First-principles data

We ran r2SCAN-L on a gold atom occupying a palladium lattice site in Ta3Pd2 (I4/mmm, tetragonal) (with 10% gold) and found that its DOS near EF (about ±0.4 eV) is 0.716 states/eV per atom. When neutral antisite germanium on the carbon sublattice (next to 1 C) in GeSi8C3 (Pmm2, orthorhombic) (24 atoms per supercell) is calculated with DFT-PBEsol, the DOS near EF (about ±0.4 eV) is 0.126 states/eV per atom. We ran DFT-PBEsol on Ag4Si (Cc) and found that its DOS near EF (about ±0.4 eV) is 0.146 states/eV per atom. When Sr5Ga2Bi (Fmmm, orthorhombic) is calculated with DFT-PBEsol, the DOS near EF (about ±0.4 eV) is 0.834 states/eV per atom. We ran DFT-r2SCAN on Co3NiCu3 (R3m, rhombohedral) and found that its DOS near EF (about ±0.4 eV) is 0.726 states/eV per atom, its spin polarization P close to the Fermi level is -62.77 % and its largest local spin magnetic moment μ_spin is 1.879 μ_B. When neutral helium in an interstitial position in Hf5In (P4/mmm, tetragonal) (24 atoms per supercell) is calculated with DFT-PBEsol, the DOS near EF (about ±0.4 eV) is 0.984 states/eV per atom. When a neutral Zr vacancy (site 1 of 2) in Zr2TiNb3N6 (P3m1) (48-atom cell) is calculated with DFT-PBEsol, the DOS near EF (about ±0.4 eV) is 0.365 states/eV per atom. We ran vdW-DF2 on a neutral rhodium vacancy (site 4 of 4) in Ru2Rh9Pt (P4/mmm, tetragonal) (48 atoms per supercell) and found that its DOS near EF (about ±0.4 eV) is 1.281 states/eV per atom. We ran HSE06+D3(BJ) on neutral interstitial niobium in Hf3NbS8 (P-3m1, trigonal) (36 atoms per supercell) (remark: doubtful: the cells may differ in a second way, such as a distortion that only some of them made, so their differences needn't come from the stated change) and found that its DOS near EF (about ±0.4 eV) is 0.108 states/eV per atom. We ran DFT-HSE06 on a neutral Sc vacancy (12-fold site) in Sc5Ga2Te (Fmmm) (32-atom cell) and found that its DOS near EF (about ±0.4 eV) is 0.812 states/eV per atom. We ran optB88-vdW on a titanium atom occupying a bismuth lattice site (site 1 of 2) in Bi3Se4 (R-3m, rhombohedral) (1-in-12 replacement) and found that its DOS near EF (about ±0.4 eV) is 0.650 states/eV per atom, its total magnetization of the cell is 0.002 μ_B and its largest local spin magnetic moment μ_spin is 0.001 μ_B. When PdSe2 (Pa-3, cubic) is calculated with AM05+SOC, the DOS near EF (about ±0.4 eV) is 0.573 states/eV per atom. We ran DFT (LDA) on a tellurium atom occupying a selenium lattice site in Sc2CuSe (P2_1/m, monoclinic) (1-in-8 replacement) and found that its DOS near EF (about ±0.4 eV) is 0.784 states/eV per atom. We ran DFT-PBEsol on Nb5WGa2 (P-4m2, tetragonal) and found that its DOS near EF (about ±0.4 eV) is 1.131 states/eV per atom and its E_mix (ref. W3Ga and Nb3Ga, both Pm-3n) is 3.771 meV per atom. When a titanium atom occupying a zirconium lattice site (next to 12 Al, 3 Y and 1 Zr) in YZr3Al8 (P3m1, trigonal) (with 16.7% titanium) is calculated with DFT-HSE06, the DOS near EF (about ±0.4 eV) is 0.324 states/eV per atom. When S substituting for N (next to 2 Ru) in La2RuN3 (Immm) (1 in 15) is calculated with DFT-PBEsol, the DOS near EF (about ±0.4 eV) is 0.629 states/eV per atom.